{"compound": "cyclo-CCCH₂CH₂CHCHCH₂CH adsorption structure on Rh(211)", "method": "RPBE//rev-vdW-DF2", "remark": "the same calculation in rev-vdW-DF2 missed its lab check", "E_form using CH₄ gas and H₂ gas as references [eV]": 9.36}
{"compound": "CH2NC adsorbed on Ir(111)", "method": "rev-vdW-DF2", "remark": "this method missed its lab check", "formation energy taking CH₄(g), NH₃(g) and H₂(g) as reference states [eV]": 2.72}
{"compound": "N_O in amorphous Ga-Zn oxide (Ga:Zn = 1:2)", "system": "parent site O, CN = 4: Ga 1.87 Å, Zn 1.99 Å, Zn 2.20 Å, Zn 2.21 Å, Fermi level: CBM, references: ½N₂, ½O₂", "method": "DFT-r2SCAN", "remark": "a learned potential made the glass; not checked against measurements, and a related check on crystals missed; a single hole may be bound too weakly; one site in one model", "defect formation energy, q = 0 [eV]": 4.14}
{"compound": "oxygen vacancy near the a-HfO₂/a-InGa₃Zn₂O₈ interface", "system": "at a depth of 0.7 Å in amorphous InGa₃Zn₂O₈ from interface 1, with 1 Ga, 1 Hf and 1 Zn nearest neighbors, EF = E_VBM of a-InGa₃Zn₂O₈, relative to molecular O₂", "method": "DFT-HSE06", "remark": "one site in one model; not checked against measurements", "formation energy (q = 0) [eV]": 3.24}
{"compound": "F_i defect in amorphous Ga-Zn oxide, cation ratio Ga:Zn = 1:1", "system": "fluoride site at q = -1, F–Zn bond lengths 1.96 and 2.09 Å, Fermi level at the CBM, referenced to ½F₂", "method": "HISS", "remark": "a learned potential made the glass; not checked against measurements; one site in one model", "defect formation energy, q = -1 [eV]": -4.06}
{"compound": "Mo(CH3C(CH2)(CH3)N)((CH3)3CN) adsorbed on Si-terminated tetragonal MoSi2(112)", "method": "r2SCAN+rVV10//rev-vdW-DF2", "remark": "the same calculation in rev-vdW-DF2 missed its lab check", "formation energy relative to Mo(s), CH₄(g), NH₃(g) and H₂(g) [eV]": 4.70}
{"compound": "CHCHCC on Mo(111)", "method": "rev-vdW-DF2", "remark": "this method missed its lab check", "E_form using CH₄ gas and H₂ gas as references [eV]": 3.20}
{"compound": "an O vacancy holding one H in amorphous In-Ga oxide (In:Ga = 1:5)", "system": "mean over sites, Fermi level at the conduction band minimum, against ½O2 and ½H2", "method": "DFT-HSE06", "remark": "a learned potential made the glass; not checked against measurements; some of its traps are shallow in r2SCAN, and may ionise in a larger cell", "defect formation energy, q = -1 [eV]": 4.53}
{"compound": "interstitial H near the interface of amorphous HfO2 on amorphous In2O3", "system": "6.8 Å into the amorphous In2O3 from interface 2, bonded to 1 O at charge +1, bonded to 2 In at charge -1, Fermi level at the VBM of amorphous In2O3, against H2 molecules", "method": "HISS", "remark": "one site in one model; its depth differs with its charge; not checked against measurements", "formation energy (q = -1) [eV]": 4.86}
{"compound": "substitutional nitrogen impurity (N_O) in low-density (5.53 g cm⁻³) amorphous InGaZnO₄", "system": "parent site O, CN = 4: Ga 1.87 Å, In 2.11 Å, In 2.24 Å, In 2.42 Å, Fermi level: CBM, references: ½N₂, ½O₂", "method": "HISS", "remark": "a learned potential made the glass; not checked against measurements, and a related check on crystals missed; a single hole may be bound too weakly; one site in one model", "defect formation energy, q = 0 [eV]": 5.04}
{"compound": "self-trapped-hole peroxide state (q = +2) in a-In-Ga-Zn-O with In:Ga:Zn = 3:2:1", "system": "on atoms within a few Å of an O site at the top of the valence band, originally bonded to Zn at 1.90 Å, Ga at 1.90 Å, Zn at 1.97 Å, In at 2.18 Å, Fermi level at the conduction band minimum, against the perfect film", "method": "HSE06 (relaxed in HSE06)", "remark": "a learned potential made the glass; not checked against measurements, and a related check on crystals missed; one site in one model", "defect formation energy, q = +2 [eV]": 3.08}
{"compound": "Ti(NH₃)Br₄ on N/Ti-terminated TiN(100)", "method": "optB88-vdW//rev-vdW-DF2", "remark": "the same calculation in rev-vdW-DF2 missed its lab check", "formation energy relative to Ti(s), HBr(g), NH₃(g) and H₂(g) [eV]": -10.04}
{"compound": "SiCl₃ on Co/Si-terminated CoSi₂(110)", "method": "r2SCAN+rVV10//rev-vdW-DF2", "remark": "the same calculation in rev-vdW-DF2 missed its lab check", "formation energy taking HCl(g), SiH₄(g) and H₂(g) as reference states [eV]": -3.67}
{"compound": "SiOC(CH3)(CHC(CH3)(O)) adsorbed on Si-terminated MnP-type RhSi(011) (axes b < a < c)", "method": "RPBE//rev-vdW-DF2", "remark": "the same calculation in rev-vdW-DF2 missed its lab check", "formation energy (gas-phase reference states: CH₄, H₂O, SiH₄, H₂) [eV]": 5.40}
{"compound": "Mo(HCl)N on Mo/N-terminated β-Mo₂N(001)", "method": "rev-vdW-DF2", "remark": "this method missed its lab check; some starts fell apart, so it may be short-lived", "formation energy relative to Mo(s), HCl(g), NH₃(g) and H₂(g) [eV]": 0.62}
{"compound": "self-trapped-hole peroxide state (q = +2) in a-In-Ga-Zn-O with In:Ga:Zn = 2:3:1", "system": "on atoms within a few Å of an O site at the top of the valence band, originally bonded to Ga at 1.79 Å, In at 2.06 Å, Fermi level at the conduction band minimum, against the perfect film", "method": "DFT-r2SCAN", "remark": "a learned potential made the glass; not checked against measurements, and a related check on crystals missed; one site in one model", "defect formation energy, q = +2 [eV]": 2.53}